Fr₂PdH₆ (Fm3̄m), at 2 GPa
functional: PBEsol
static dielectric constant ε0: 5.6

Y₃InCu₄O₈ (R3̄m)
functional: PBEsol
static dielectric constant ε0: 10.8

ilmenite-type ZnGeO3 (R-3), +3% biaxial strain in the (11-20) plane
functional: r2SCAN
remark: doubtful: a label or description may not fit the structure that was computed
static dielectric constant ε0: 15.8

Lu2Si2O7 (C2/m), +3% biaxial strain in the (100) plane
functional: PBEsol
static dielectric constant ε0: 9.3

Rb₃BAs₂ (C2/c), +1.8% shear strain between [001] and [010]
functional: PBEsol
static dielectric constant ε0: 9.3

Na₂ThPbSeS₃ (Pm)
functional: r2SCAN
static dielectric constant ε0: 21.1

NaBO₂ (Cc)
functional: r2SCAN
static dielectric constant ε0: 4.0

Cd₃PBr₂Cl (Pm)
functional: PBEsol
remark: doubtful
static dielectric constant ε0: 8.4

CsZn2BO3Cl2 (R32)
functional: PBEsol
static dielectric constant ε0: 5.0

Cs₂BaCd₂Se₄ (C2/m), +1.2% uniaxial strain along [100]
functional: r2SCAN
static dielectric constant ε0: 9.9

Rb₂SnMg₂Te₄ (C2/m)
functional: PBEsol
static dielectric constant ε0: 22.8

hexagonal Ga₂S₃ (P6₁), +2% biaxial strain in the (0001) plane, other dimensions held
functional: PBEsol
static dielectric constant ε0: 10.3
measured: unstrained Ga2S3 (γ, F-43m): static permittivity = 7.5 (298 K, infrared reflectivity)

ordered K₀.₂₅Na₀.₂₅Li₀.₅BeSb (C2/m)
functional: PBEsol
remark: doubtful
static dielectric constant ε0: 15.7

CaHgF₄ (P4/mmm), 1 + 1 superlattice
functional: PBEsol
static dielectric constant ε0: 9.4

Ba₂BiNbO₆ (R3̄)
functional: PBEsol
remark: doubtful: two programs disagree under PBEsol
static dielectric constant ε0: 183.1

Rb₆OTe₂ (P3̄m1)
functional: r2SCAN
static dielectric constant ε0: 8.8

MgGaAlS₂Te₂ (P1)
functional: PBEsol
static dielectric constant ε0: 9.9

ScIn2AlN4 (P2/m)
functional: PBEsol
static dielectric constant ε0: 42.3

InVO₄ (I4₁/a)
functional: r2SCAN
static dielectric constant ε0: 20.0

K₂TlTaSe₄ (I4̄2m), on the lattice of Rb2TlTaSe4
functional: r2SCAN+D3(BJ)-ATM
static dielectric constant ε0: 12.4

MgCd₂Be₂Te₅ (I4̄m2)
functional: PBEsol
static dielectric constant ε0: 10.1

Cs₂NbOF₅ (I4mm)
functional: r2SCAN
static dielectric constant ε0: 6.3

ordered Cs₀.₅K₀.₅Na₀.₂₅Li₀.₇₅Te (Fmm2)
functional: PBEsol
static dielectric constant ε0: 9.7

Sr3PbTe4 (Pmmm)
functional: PBEsol
static dielectric constant ε0: 28.1

CaZrGeO₅ (C2/c), +1.6% biaxial strain in the (001) plane, other dimensions held
functional: PBEsol
static dielectric constant ε0: 26.4

CsKAsH (P3m1)
functional: PBEsol
remark: doubtful
static dielectric constant ε0: 13.2

AuAsO₂ (P2₁/m), +1.6% biaxial strain in the (001) plane, other dimensions held
functional: PBEsol
static dielectric constant ε0: 38.3

Ba₃LaY₃O₉ (R3)
functional: PBEsol
static dielectric constant ε0: 20.1

CsRbAgSb (Ama2), +3% biaxial strain in the (001) plane, other dimensions held
functional: PBEsol
remark: doubtful
static dielectric constant ε0: 13.7

CaHfV₂O₈ (I4̄m2)
functional: PBEsol
static dielectric constant ε0: 14.6

LaYTa₂O₈ (P2), +2.4% biaxial strain in the (001) plane, other dimensions held
functional: PBEsol
static dielectric constant ε0: 25.1

ordered Hf₀.₅Zr₀.₅O₂ (Pc)
functional: PBEsol
static dielectric constant ε0: 24.1
measured: Hf0.5Zr0.5O2 (alloy, Pca21): static permittivity = 33.66 (at 100 kHz, 12 nm ALD ferroelectric film between TiN electrodes, annealed at 500 °C, from butterfly-shaped voltage sweep, capacitance-voltage)